Within DFT-HSE06, the vacancy-magnesium pair (VAl–MgAl) in aluminium nitride (net charge 0, S = 1 spin state, roughly Cs-symmetric) (remark: the ground state is unsure; may be spin-contaminated) is found to have a total spin population on the Al atoms of 0.02 electrons, a total spin population on the Mg atoms of 0.00 electrons and a total spin population on the N atoms of 1.98 electrons.
A surface Pt atom (bonded to 9 Pt, and to N of the adsorbate; level with the adsorbate-free surface's top heavy atom; one of 3 alike) beside the adsorbed product of the step N2H4 → NHNH2* + H* (N2H4 dissociates at a bond to H) on bare Pt(111) (coverage 0.94 per nm²) was studied in r2SCAN+rVV10 (remark: the program warned about the relaxation's electronic state; the product may have lower forms), where its smallest bond length d(Pt–Pt) equals 2.64 Å, its longest Pt–Pt bond length equals 3.06 Å and its Pt–N(ads) bond length equals 2.11 Å.
An H atom (of a hydroxyl; nearest O at 1.019 and 1.57 Å; its O has Ga at 1.96 Å (which has 5 O), Ga at 1.98 Å (3 O), In at 2.42 Å (5 O)) at interstitial H (charge -1; as a hydroxyl; nearest metals Ga at 2.3 Å, In at 2.5 Å, Ga at 2.5 Å, In at 2.6 Å and In at 2.9 Å) in amorphous In-Ga-Zn oxide (In:Ga:Zn = 3:2:1) was studied in DFT-r2SCAN (remark: such values missed their lab check, which had only other elements; a learned potential made the glass; metals trap two of the electrons, and in HSE06 such forms are almost never as stable as charge +1; includes a lasting rearrangement of the glass), where its ²H quadrupole coupling C_Q (eQV_zz/h) equals 0.147 MHz and its ηQ equals 0.10.
A hydroxyl's H at interstitial H (charge -1; with two electrons trapped on metals) in amorphous indium zinc oxide with an atomic In:Zn ratio of 1:3 was studied in HSE06 on r2SCAN geometries (remark: such values missed their lab check, which had only other elements; a learned potential made the glass; most sites may ionize in a larger cell; most sites include a lasting rearrangement of the glass; most sites are probably less stable than at charge +1), where its avg. absolute ²H QCC (C_Q, 29 sites) equals 0.232 MHz, its ²H nuclear quadrupole coupling constant C_Q (absolute value, minimum over 29 sites) equals 0.091 MHz, its ²H nuclear quadrupole coupling constant C_Q (absolute value, maximum over 29 sites) equals 0.303 MHz, its 1σ dispersion in the magnitude of C_Q (e²qQ/h) for ²H over 29 sites equals 0.054 MHz, its ²H quadrupole coupling e²qQ/h (C_Q), average magnitude over the 3 sites with the H-bearing O bonded to 2 In and 1 Zn equals 0.206 MHz and its ²H quadrupole coupling e²qQ/h (C_Q), average magnitude over the 14 sites with the H-bearing O bonded to 1 In and 2 Zn equals 0.225 MHz.
The scandium-nitrogen pair (ScHf–NO) in polar orthorhombic hafnium(IV) oxide (Pca21) (ground-state structure at each charge state q) was studied in DFT-HSE06 (remark: not checked against measurements), where its lowest principal elastic dipole moment at charge +2 and EF = Ev (positive sign: defect expands the lattice) equals -1.9 eV, its median eigenvalue of Pij for q = +2 and EF = Ev (positive = lattice expansion) equals 6.0 eV and its P1 in the +2 charge state for EF = Ev (elastic dipole principal values ordered P1 ≥ P2 ≥ P3, positive for dilatation of the crystal) equals 12.2 eV.
An O atom (bonded to 1 In, 1 Ga and 1 Zn; to 1 In, 1 Ga and 2 Zn without the defect; 3.16 Å from the defect) at interstitial H (charge -1; as H on metal; nearest metals Zn at 1.7 Å, Zn at 1.8 Å, Zn at 2.8 Å, Zn at 3.0 Å and In at 3.0 Å) in amorphous In-Ga-Zn oxide (In:Ga:Zn = 1:1:2) was studied in DFT-r2SCAN (remark: such values missed their lab check; a learned potential made the glass; usually not the lowest form at this charge), where its ¹⁷O quadrupole coupling C_Q (eQV_zz/h) equals 3.54 MHz and its ηQ equals 0.39.
the surface step ZrF4* + SiCl3* → ZrF3* + SiCl3F* at the Si-terminated (021) surface of ZrSi2 (axes c < a < b) was studied in RPBE//rev-vdW-DF2 (remark: further bonds break past the saddle), where its activation energy relative to the separately adsorbed reactants equals 1.17 eV.
Substitutional Ta (Nb site) at the 1/2⟨111⟩ dislocation of edge character in columbium (Im-3m) (b = 1/2⟨111⟩, line direction ⟨112⟩, slip plane (110), defect spacing of 8.0 Å along the line) was studied in DFT-PBEsol, where its separation between the most favourable binding site and the centre of the dislocation core equals 6.2 Å.
An O atom (bonded to 1 Ga and 3 Zn; 3.32 Å from the defect) at interstitial H (charge -1; as a hydroxyl; nearest metals Zn at 2.5 Å, Ga at 2.5 Å, Zn at 2.6 Å, Zn at 2.7 Å and Zn at 3.0 Å) in amorphous Ga-Zn oxide (Ga:Zn = 1:2) was studied in LAK on r2SCAN geometries (remark: such values missed their lab check; a learned potential made the glass; metals trap two of the electrons, and in HSE06 such forms are almost never as stable as charge +1; includes a lasting rearrangement of the glass), where its ¹⁷O quadrupole coupling C_Q (eQV_zz/h) equals -2.79 MHz.
Au on Si's site next to Se on Si's site in diamond cubic Si (Fd-3m) (in its lowest form at each charge) was studied in DFT-HSE06 (remark: the spin is unsure), where its ε(+1/0) − Ev equals 0.52 eV, its pressure coefficient of the (+1/0) transition level relative to the valence band maximum equals -4 meV/GPa and its pressure coefficient of the (+1/0) transition level relative to the conduction band, as depth below the CBM equals -14 meV/GPa.
Beryllium incorporated on the aluminum sublattice (BeAl) in Al3GaP4 (P-43m) (alloy with an ordered atomic arrangement) was studied in DFT-HSE06 (remark: not checked against measurements), where its most positive thermodynamically stable charge state equals 0.00 e and its lowest stable net charge equals -1 e.
Within DFT-r2SCAN, AFE Pbca Hf0.5Zr0.5O2 containing substitutional N (3.12% of anion sites) and compensating O vacancies (1.56% of O sites) (epitaxially strained to the (111) plane of the polar phase at -2% biaxial strain, in its own lowest-energy orientation, single Hf16Zr16O61N2 SQS) (remark: not checked against measurements) is found to have an energy above the polar Pca2_1 film of -12.7 meV per formula unit.
An interstitial chlorine atom (Cl_i) in gallium monoarsenide (most stable configuration on the diffusion path) was studied in DFT-r2SCAN (remark: this method missed its lab check), where its Ω_rel for q = -1 with EF at the valence-band maximum equals 26.4 Å^3 and its relaxation volume at charge -1, Fermi level at the bottom of the conduction band equals 8.6 Å^3.
Within DFT-r2SCAN, vacancy-mediated beryllium diffusion in tantalum(III) nitride (P-6m2) (Ta-site substitutional–vacancy pair, vacancy also on the Ta site) (remark: not checked against measurements; a structure wasn't relaxed in its final electronic state) is found to have an impurity–vacancy binding energy (positive if attractive) of 1.56 eV.
Within r2SCAN on r2SCAN+rVV10 geometries, intact adsorbed RuO4 on TiN(111), with a full layer of NH in the places of the next N (coverage 1.08 per nm²) (remark: an idealized termination; a bond of the surface opens) is found to have a Φ_(surface+adsorbate) of 4.86 eV.
Manganese incorporated on the hafnium sublattice (MnHf) in hafnium zirconate (Pc) (polar orthorhombic phase, Hf and Zr in alternate (001) planes, charge 0, spin 3/2, about C1 symmetry, nucleus: Zr with 7 O at 2.03 to 2.31 Å, 3.38 Å from the atom with the most spin) was studied in DFT-HSE06, where its site spin magnetisation (Voronoi-cell integration) equals 0.003 electrons, its integrated s spin density inside the atomic PAW sphere equals 0.001 electrons and its d-orbital spin population in the atom's PAW sphere equals 0.001 electrons.
Within LC-ωPBE-D3(BJ)/SMD//B3LYP-D4, the aqueous cleavage of the Si-O bond of Si(OH)2-O in the ring Si(OH)2O(Si(OH)2O) (a cluster model of strained SiO2) by water (helped by H3PO4) (extra explicit waters: 3, etchant: 1 M, mechanism: associative) (remark: this method missed its lab check) is found to have a TS2 free energy referenced to the free reactants (H-transfer step, T = 25 °C) of 14.2 kJ mol⁻¹ and a free energy of intermediate 2 (an adduct) with respect to the isolated reactants at 25 °C of 16.5 kJ mol⁻¹.
The reaction Si-O + H2S → Si-SH + H-O of one molecule with one Si-O bond in glassy phosphosilicate network of composition Si32P4O74 with 0.125 P atoms per Si (for cleavage of one 1.63 Å bond selected for a low transition-state energy, where the attacked Si has 4 O neighbors and the departing O has 2 Si neighbors, with an Si–O–Si angle of 127°) was studied in r2SCAN+rVV10 (remark: this method missed its lab check on reaction energies; the glass is a bond-switching model), where its energy change on reaction, starting from the free gas and the gas-free glass (negative when favoured) equals 0.49 eV.
ZrO2 + 6.25 at.% In (cation basis), orthorhombic Pbca, antipolar, with 1.56% of O sites empty to balance the dopant charge (epitaxially strained to the (001) plane of the polar phase at 0% biaxial strain, in its own lowest-energy orientation, single Zr30In2O63 SQS) was studied in HSE06 on r2SCAN+rVV10 geometries (remark: not checked against measurements), where its calculated bandgap energy (counting any defect levels) equals 4.95 eV.
A Cl atom (in Cl2HSi; bonded to Si; accepting an H bond from O; one of 2 alike) of reacted SiHCl3 (split into Cl2HSi (on O) and Cl (on La)) on hydroxyl-terminated hexagonal La2O3(0001) with a surface OH density of 10.0 nm⁻² (adsorbed at a surface density of 0.83 × 10¹⁴ per cm²) was studied in HSE06 ΔSCF on r2SCAN+rVV10 geometries (remark: its lab check passed, but had no case like this; one of several forms of this termination; the surface is metastable, as it has a lower form; other products may be lower; a little less sure, as it converged slowly), where its Cl 2p3/2 core-level binding energy (CLBE, from the surface's pre-adsorption vacuum level, aligned to one measured peak) equals 204.01 eV.
Within r2SCAN-D4/SMD//B3LYP-D4, the reaction of H2F3⁻(aq) with the low-k SiOCH model cluster Si(CH3)2(OH)-OSiH3 that cleaves the Si–O bond (extra explicit waters: 3, etchant: 1 M, mechanism: associative) (remark: this method missed its lab check; the change with temperature is unreliable) is found to have a log10 of the pseudo-first-order Eyring rate constant per bond in s⁻¹ at 80 °C and 1 mol/L etchant of 1.0.
The Mn-Cl complex formed by replacing two Cu atoms with one Mn and one Cl in copper (Fm-3m) (4.44 Å pair in a 108-site cell, parent sites 4.37 Å apart, 2 host atoms common to both first shells) was studied in PBEsol on rescaled r2SCAN geometries (remark: the same calculation in r2SCAN missed its lab check on indium's pairs in Cu and Ag), where its binding energy (positive for attraction) equals 0.033 eV.
Within DFT-r2SCAN, 3C-SiC (F-43m) at a substitutional Pb doping level of 7.6×10²⁰/cm³ (1.56% of Si sites) (periodically repeated neutral dopants, lattice constants fixed at the undoped r2SCAN values, no SOC) (remark: the same calculation in HSE06 missed its lab check) is found to have a calculated energy gap change due to doping, between the band edges of host character of -0.010 eV.
diffusion of the interstitial F along the (211) twin boundary in θ-CuAl2 was studied in RPBE (remark: not checked against measurements), where its Em along [01-1] equals 1.28 eV, its migration energy in the plane, orthogonal to [01-1] equals 1.28 eV, its minimum migration barrier over directions, relative to the bulk value equals 1.01 eV and its migration barrier in the easiest direction minus the bulk's, plus the segregation energy equals 0.63 eV.